Simulation summary

amorphous InGaZnO4 (cooled at 3 K/ps), Ga atom (with a share of the trapped electrons; neighbours O at 1.86, 1.91 and 1.93 Å; nearest metal In at 2.80 Å; 1.83 Å from the defect) at an O vacancy holding one H (charge -1; as H on metal; the missing O was bonded to 1 In, 1 Ga and 1 Zn; nearest metals In at 1.7 Å, Ga at 1.8 Å, Zn at 2.1 Å, Zn at 2.8 Å and Ga at 3.1 Å) by r2SCAN (remark: such values missed their lab check; a learned potential made the glass; metals trap two of the electrons, and in HSE06 such forms are almost never as stable as charge +1) => quadrupole coupling C_Q of ⁷¹Ga 8.8 MHz, field-gradient asymmetry η 0.77